{"compound": "an O vacancy with added N near the interface of amorphous SiO2 on amorphous InGaZnO4", "system": "3.3 Å into the amorphous InGaZnO4 from interface 1", "method": "HISS", "remark": "one site in one model; includes a wider rearrangement of the stack; not checked against measurements", "binding energy of N relative to a free N atom (positive if bound), charge state 0 before and after binding [eV]": 3.59, "energy released on binding a free N atom, with the Fermi level at the conduction-band minimum of amorphous InGaZnO4 [eV]": 4.85}
{"compound": "O vacancy with added N near the amorphous HfO2/amorphous InGa3Zn2O8 interface", "system": "distance from interface 1 into the amorphous InGa3Zn2O8: 0.7 Å", "method": "HISS", "remark": "one site in one model; not checked against measurements", "binding energy of N relative to a free N atom (positive if bound), charge state 0 before and after binding [eV]": 3.58, "energy released on binding a free N atom, with the Fermi level at the conduction-band minimum of amorphous InGa3Zn2O8 [eV]": 4.29}
{"compound": "O vacancy with added N near the amorphous Al2O3/amorphous InGaZnO4 interface", "system": "distance from interface 1 into the amorphous InGaZnO4: 6.4 Å", "method": "HSE", "remark": "one site in one model; the defect moves or rebonds away from this site; a lower structure may be missing; not checked against measurements", "energy released on binding a free N atom, with the Fermi level at the conduction-band minimum of amorphous InGaZnO4 [eV]": 3.52}
{"compound": "O vacancy with added N near the amorphous Al2O3/amorphous In3GaZn2O8 interface", "system": "distance from interface 1 into the amorphous Al2O3: 0.4 Å", "method": "HISS", "remark": "one site in one model; a lower structure may be missing; not checked against measurements", "binding energy of N relative to a free N atom (positive if bound), charge state +2 before and after binding [eV]": 0.57, "energy required to remove the N atom to a free atom, with the Fermi level at the VBM of amorphous In3GaZn2O8 [eV]": 0.57, "nitrogen binding energy (positive when bound, relative to the free atom) for a midgap Fermi level in amorphous In3GaZn2O8 [eV]": 0.57, "energy released on binding a free N atom, with the Fermi level at the conduction-band minimum of amorphous In3GaZn2O8 [eV]": 4.10}